Ti6HfAl (P-6m2, No. 187) was studied in MS-PBEl, where its electronic density of states near the Fermi level (within about 0.4 eV) equals 1.043 states/eV per atom and its excess enthalpy over a mechanical mixture of P63/mmc Ti3Al and P63/mmc Ti3Hf equals 61.93 meV per atom.
Zn2Si (Fm-3m, No. 225) (+1% (001) biaxial strain) was studied in OFR2, where its average volume per atom equals 16 A^3/atom.
Within mBEEF, CoAgSn4 (P4/mmm) (on the lattice of CoCuSn4) is found to have an electronic density of states near the Fermi level (within about 0.2 eV) of 0.383 states/eV per atom.
Ta5NbN6 (P-6, No. 174) was studied in PBEsol+DMFT, where its max. long-lived d moment (PM state) equals 0.000 μB, its largest instantaneous d-electron local moment equals 1.573 μB and its quasi-particle mass in units of the bare band mass equals 1.013.
AlB3P2As2 (P3m1, No. 156) (+2% (0001) biaxial strain) was studied in PET-OMat-S (machine-learned potential) (remark: without LO-TO splitting), where its ω_max(Γ) equals 724 cm-1.
Within SCAN+rVV10, LaPt4Zn (Cmmm) is found to have an electronic density of states near the Fermi level (within about 0.2 eV) of 0.388 states/eV per atom.
Pd3PtGeSi3 (P4mm, No. 99) was studied in AM05, where its electronic density of states near the Fermi level (within about 0.2 eV) equals 0.346 states/eV per atom.
Within r2SCAN, Ni2GaSb (P-6m2, No. 187) (in the Ni2SnSb lattice) is found to have an intrinsic resistivity at 300 K of 11 μΩ cm.
Within r2SCAN, Ca4Au2SbP (P2/m, No. 10) is found to have a lowest optical-branch frequency at the BZ center (negative for an imaginary mode) of 37.67 cm-1.
Within HSE06, ordered Mg0.125Zn0.875O (P3m1, No. 156) (-3% (0001) biaxial strain) is found to have a computed bandgap of 2.8 eV.
Within LDA+U, MgCu2SnSe3Te (Cm) is found to have a computed Eg^dir of 0.166 eV.
CeCuOS (P4/nmm, No. 129) was studied in PBEsol, where its formation energy from the elements equals -2.0 eV per atom.
ZnSnBi2 (I-42d, No. 122) was studied in MS-PBEl (remark: doubtful: it includes the strain energy of another functional's geometry), where its formation energy from the elements equals 0.1 eV per atom.
TiMo5Sb2 (P-4m2, No. 115) was studied in MACE-MPA-0 (machine-learned potential) (remark: without LO-TO splitting), where its ω_max(Γ) equals 233 cm-1.
As measured, unstrained SrHfO3 (cubic perovskite, Pm-3m) has a band gap of 6.1 eV. Within HSE06, tetragonal perovskite strontium hafnate (-0.75% (110) biaxial strain) is found to have a computed bandgap of 5.7 eV.
CsRbHgF6 (P3m1) was studied in HSE06, where its computed bandgap equals 0.0 eV.